Computed values

Task: estimate the rSCAN result for CsRb2I3 in P-3m1, no. 164.
Answer: calculated smallest direct gap 4.325 eV